First-principles data

r2SCAN gives Fr2VOF5 (I4mm) a unit-cell edge length a of 6.409 Å and a lattice parameter c of 9.421 Å. r2SCAN gives a W-for-Zr substitution (W(Zr)) in YSc2ZrSb2 (I4mm) (substituted fraction x = 1/5) a unit-cell edge length a of 4.260 Å, a lattice parameter c of 15.95 Å, an average nearest-neighbor distance at the 5-coordinate dopant site of 2.914 Å and a volumetric strain based on volume per atom of 0.368 %. r2SCAN+D3(BJ) predicts that a Cr-for-W substitution (Cr(W)) in TaWS4 (P-6m2) (substituted fraction x = 1/4) has a unit-cell edge length a of 3.235 Å, a lattice parameter c of 12.25 Å, an average nearest-neighbor distance at the 6-coordinate dopant site of 2.352 Å and a volumetric strain based on volume per atom of -0.951 %. HSE06 gives a Se-for-S substitution (Se(S)) (site 1 of 3) in Rb2SiS3 (C2/m) (x_Se = 16.7%) a unit-cell edge length a of 13.49 Å, a lattice parameter b of 6.987 Å, a lattice parameter c of 9.806 Å, an average nearest-neighbor distance at the 2-coordinate dopant site of 2.345 Å and a volumetric strain based on volume per atom of 2.181 %. r2SCAN predicts that a N-for-C substitution (N(C)) (site 2 of 7) in TaSi6C7 (R3m) (x_N = 4.76%) has a unit-cell edge length a of 3.104 Å, a lattice parameter c of 54.53 Å, an average nearest-neighbor distance at the 3-coordinate dopant site of 1.871 Å and a volumetric strain based on volume per atom of -0.539 %. r2SCAN predicts that a Ba-for-K substitution (Ba(K)) (site 2 of 3) in K3NaCu2P2 (Pm) (substituted fraction x = 1/12) has a unit-cell edge length a of 5.890 Å, a lattice parameter b of 5.500 Å, a lattice parameter c of 6.288 Å, an average nearest-neighbor distance at the 15-coordinate dopant site of 3.548 Å and a volumetric strain based on volume per atom of 0.115 %. r2SCAN gives ordered Sn0.25Si0.75 (P-4m2) a unit-cell edge length a of 4.037 Å and a lattice parameter c of 17.26 Å. r2SCAN gives a Zn-for-Au substitution (Zn(Au)) in MnPd9Au2 (P4/mmm) (substituted fraction x = 1/4) a unit-cell edge length a of 3.918 Å, a lattice parameter c of 11.84 Å, an average nearest-neighbor distance at the 12-coordinate dopant site of 2.762 Å and a volumetric strain based on volume per atom of -1.112 %. r2SCAN predicts that Cu substituting for Fe in FeIr4 (C2/m) (1 in 6) has a unit-cell edge length a of 8.496 Å, a lattice parameter b of 3.829 Å, a lattice parameter c of 6.012 Å, an average nearest-neighbor distance at the 12-coordinate dopant site of 2.704 Å and a volumetric strain based on volume per atom of -0.103 %. r2SCAN gives a P-for-O substitution (P(O)) (next to 2 Ru) in RuWO5 (Pmma) (substituted fraction x = 1/20) a unit-cell edge length a of 6.913 Å, a lattice parameter b of 3.833 Å, a lattice parameter c of 6.201 Å, an average nearest-neighbor distance at the 2-coordinate dopant site of 2.032 Å and a volumetric strain based on volume per atom of 3.208 %. PBEsol gives a S-for-O substitution (S(O)) (next to 2 Cr, 1 Sc and 1 Zn) in ScZnCrO4 (Imma) (substituted fraction x = 1/16) a unit-cell edge length a of 5.917 Å, a lattice parameter b of 6.177 Å, a lattice parameter c of 8.591 Å, an average nearest-neighbor distance at the 4-coordinate dopant site of 2.320 Å and a volumetric strain based on volume per atom of 3.369 %. r2SCAN predicts that V3W2Al (P4/mmm) has a unit-cell edge length a of 3.123 Å and a lattice parameter c of 8.862 Å. r2SCAN+D3(BJ) gives a P-for-S substitution (P(S)) (site 3 of 4) in W2MoVS8 (Imm2) (substituted fraction x = 1/16) a unit-cell edge length a of 3.180 Å, a lattice parameter b of 24.04 Å, a lattice parameter c of 5.515 Å, an average nearest-neighbor distance at the 3-coordinate dopant site of 2.408 Å and a volumetric strain based on volume per atom of -0.493 %. r2SCAN gives an Au-for-Ni substitution (Au(Ni)) in Mn2Rh9Ni (P4/mmm) (substituted fraction x = 1/4) (remark: doubtful) a unit-cell edge length a of 3.793 Å, a lattice parameter c of 11.39 Å, an average nearest-neighbor distance at the 12-coordinate dopant site of 2.725 Å and a volumetric strain based on volume per atom of 0.973 %. r2SCAN predicts that Mg substituting for Ge (4-fold site) in Al6Ge5 (R-3c) (1 in 20) has a unit-cell edge length a of 11.55 Å, a lattice parameter c of 11.59 Å, an average nearest-neighbor distance at the 4-coordinate dopant site of 2.752 Å and a volumetric strain based on volume per atom of 1.071 %. r2SCAN gives Pb3CdSeTe3 (Pmmm) a unit-cell edge length a of 4.453 Å, a lattice parameter b of 6.389 Å and a lattice parameter c of 8.938 Å.